Computed values

r2SCAN+rVV10 gives the reaction Ga(CH3)3(g) → Ga(CH3)2* + CH3* (dissociative adsorption) at the two atoms of one dimer (bare Ge and bare Ge) on otherwise H-covered Si(001)-2×1 (2.36 nm² cell) a Ga–Ge distance for the bond formed in the reaction, in the product of 2.43 Å and a C–Ge distance for the bond formed in the reaction, in the product of 1.97 Å.

r2SCAN+rVV10 gives the reaction GaCl3(g) + H* → GaCl2* + HCl(g) (exchange with a surface group; the two bonds swap partners) at a surface Ge atom on H-terminated Ge(001)-(2×1) (2.56 nm² surface cell) a Ga–Ge distance for the bond formed in the reaction, in the product of 2.39 Å.